DFT results

DFT-PBEsol run on hexagonal Fe4 Nb1 Ti1 (P63mc) (remark: doubtful) finished: density of electronic states g(E) within roughly 0.4 eV on either side of the Fermi level = 1.213 states/eV per atom, spin polarization near the Fermi level = -1.87 %, maximum local spin moment = 0.803 Bohr magnetons
SCAN run on rock-salt gallium arsenide (Fm-3m) (remark: doubtful) finished: density of electronic states g(E) within roughly 0.4 eV on either side of the Fermi level = 0.472 states/eV per atom
PBEsol+D3(BJ) run on (100) monoclinic Ag1 Al1 surface (P2/m), 8.6 Å thick film (remark: doubtful: it includes the strain energy of another functional's geometry) finished: specific surface energy = 1.62 J m-2
DFT-PBEsol run on (100) tetragonal hafnia surface, 19.7 Å thick film finished: ionization potential = 5.79 eV
SCAN run on chalcopyrite MgSiN2 (I-42d), (110) surface, 9.8 Å film finished: EA = 2.55 eV
DFT-PBEsol run on (110) tetragonal Co1 Fe1 Ni1 surface (I4mm), 8.7 Å thick film finished: ⟨d_NN⟩ = 2.408 Å, film thickness t from the outermost nuclear positions = 6.979 Å, shortest interatomic distance = 2.362 Å
PET-OMAD-S+D3(BJ) (machine-learned potential) run on rhombohedral Al2 In3 N7 Sc2 (R3m) finished: compression modulus = 214 GPa
SCAN run on monoclinic Ge1 N2 O1 Si1 (Cm) (remark: doubtful: it includes the strain energy of another functional's geometry) finished: formation energy per atom = -1.26 eV/atom
DFT-PBEsol run on TiHfCN (R3m) finished: atomic volume = 10.8 Å3/atom
DFT (LDA) run on Ti3MoN2 (Imm2) finished: atomic volume = 11.9 Å3/atom
PET-OMat-S (machine-learned potential) run on monoclinic B8 Cr1 Fe1 (P2/m) finished: G_VRH = 213.2 GPa, Young's modulus (Voigt–Reuss–Hill average) = 501.0 GPa, highest Γ-point phonon frequency of the simulation cell = 910.5 cm-1, excess enthalpy over a mechanical mixture of Pnnm FeB4 and Pnnm CrB4 = -5.583 meV per atom
PET-MAD-S 1.6+D3(BJ) (machine-learned potential) run on monoclinic Pt1 S4 Sn1 (P2/m) finished: atomic volume = 20.7 Å3/atom
PBE+D3(BJ) run on tetragonal ordered FeSe0.5Te0.5 (P4/nmm), 2D form, 2L finished: density of electronic states g(E) within roughly 0.2 eV on either side of the Fermi level = 0.659 states/eV per atom, spin polarization near the Fermi level = 22.45 %, maximum local spin moment = 1.840 Bohr magnetons
DFT-PBEsol run on Ag2GeWSe6 (R3), neutral W-on-Ag antisite (site 1 of 2), 30-atom cell finished: mean outward NN displacement Δr around the defect = -0.216 Å, maximum change in position of a host atom = 0.322 Å
DFT-PBEsol run on (10-10) wurtzite aluminum nitride surface (P63mc), 13.5 Å thick film finished: ionization potential = 5.72 eV; vs experimental value: AlN (P63mc): ionisation energy = 9.5 eV (air-exposed epitaxial film, unchanged after sputter and anneal, synchrotron ARUPS)
PW91 run on Ge3Si11 (Cm), neutral Si vacancy (site 10 of 11), 56-atom cell, Ge-rich (remark: doubtful: it includes the strain energy of another functional's geometry) finished: defect formation enthalpy ΔH_f = 3.32 eV
DFT-PBE run on corundum-type indium(III) oxide (R-3c) finished: crystal density = 6.963 g/cm³, ⟨d_NN⟩ = 2.156 Å, lattice parameter a = 5.575 Å, lattice constant c = 14.76 Å, average bond length from In to its 6 closest atoms = 2.222 Å; vs experimental value: density = 7.31 g/cm³ (corundum type, calculated from cell), a = 5.487, c = 14.51 Å (α, corundum)
PET-OMat-S (machine-learned potential) run on orthorhombic Ge2 Si2 Ta1 Ti1 (F222) finished: G_VRH = 99.20 GPa, Young's modulus (Voigt–Reuss–Hill average) = 241.7 GPa
HSE06@PBE run on magnesium iodide, 2D form finished: EA = 2.24 eV
DFT-PBEsol run on tetragonal ordered Mg0.5Zn0.5O (P4/mmm) finished: static dielectric constant κ = 16.1
DFT-PBEsol run on hcp Pt (P63/mmc), (10-10) surface, 7.2 Å film (remark: doubtful: it includes the strain energy of another functional's geometry) finished: specific surface energy = 1.64 J m-2; vs experimental value: Pt (Fm-3m): mean surface energy = 2.28 J/m² (at the melting point)
DFT-PBE run on S1 Sb2 Te2, Zn_Sb (5-fold site) in a sheet, 1 of 12 replaced (remark: doubtful) finished: workfunction = 5.26 eV
DFT-PBE run on (010) monoclinic ordered NbAs0.5P0.5 surface (Cm), 8.5 Å thick film finished: workfunction = 4.45 eV
DFT-PBE run on monoclinic Al1 Ga7 P7 Sb1 (Cm) finished: average bond length from Ga to its 4 closest atoms = 2.423 Å, average bond length from Al to its 4 closest atoms = 2.435 Å